ordered In$_{1.5}$Al$_{0.5}$O$_{3}$ (space group R-3, no. 148), aluminum vacancy defect (VAl), at (0, 0, 0), Wyckoff 3a
functional: r2SCAN with HSE06 band edges
remark: further charges may be stable
unpaired electron number in the q = +2 state: 1
unpaired electron number in the q = +1 state: 0.00
unpaired electron number in the q = 0 state: 1
unpaired electron number in the q = -2 state: 1
unpaired electron number in the q = -3 state: 0.00

diamond cubic Si, interstitial gold ($\mathrm{Au_{i}}$)
functional: r2SCAN with HSE06 band edges
unpaired electron number in the q = +1 state: 0.00
unpaired electron number in the q = 0 state: 1